When cubic Ru4Tl4O13 (No. 216) is calculated with DFT-r2SCAN, the net magnetic moment is 0.00 μB/atom.